Computed values

crystal & symmetry & case & functional & remark & ionisation energy [eV] \\
\hline
K$_{2}$CdSnS$_{4}$(100) & I$\bar{4}$ & 14.5 Å thick film & DFT (PBEsol) & - & 5.84 \\
Na$_{2}$TlAs(010) & P2$_{1}$/m & 11.3 Å thick film & HISS+SOC & - & 3.75 \\
WMo$_{4}$S$_{4}$Se$_{6}$ & Cm & 2D slab, 1 layer thick & DFT (r2SCAN) & doubtful & 5.86 \\
Ag$_{2}$S(001) & P2$_{1}$2$_{1}$2$_{1}$ & 10.6 Å thick film & DFT (r2SCAN) & - & 5.54 \\